Simulation summary

Crystal & System & Functional & Remark & A_iso(¹⁷⁷Hf) [MHz] & ¹⁷⁷Hf dipolar HFC A_dip (A∥ = A_iso + 2A_dip) [MHz] \\
\hline
ferroelectric orthorhombic HfO₂ & oxygen–oxygen defect pair (Oᵢ–Oᵢ), charge -1, spin 1/2, about C1 symmetry, nucleus: Hf with 8 O at 2.03 to 2.29 Å, 4.29 Å from the atom with the most spin & HSE06 & this charge is never the stable one; the electron may be partly the host's own; the isotropic part lacks core polarization & 8.71 & 3.86 \\